Computed values

gaseous NBr3, name: nitrogen tribromide by binary-encounter-Bethe (BEB) theory on Hartree-Fock orbitals with an ωB97M-V threshold (remark: this method missed its lab check) → peak total electron-impact ionization cross section 13.2 Å²
gaseous Zn(NiPr2), name: (diisopropylamido)zinc by binary-encounter-Bethe (BEB) theory on G0W0 levels//ωB97X-D3(BJ) (remark: this method missed its lab check) → peak total electron-impact ionization cross section 23.3 Å²
gaseous FeOF2, name: difluorooxoiron by binary-encounter-Bethe (BEB) theory on G0W0 levels//ωB97X-D3(BJ) (remark: not checked against measurements) → peak total electron-impact ionization cross section 7.12 Å², electron energy at the peak of the ionization cross section 118 eV
gaseous HfCpMe3, name: (cyclopentadienyl)trimethylhafnium by binary-encounter-Bethe (BEB) theory on G0W0 levels//ωB97X-D3(BJ) (remark: not checked against measurements) → peak total electron-impact ionization cross section 27.3 Å², electron energy at the peak of the ionization cross section 69 eV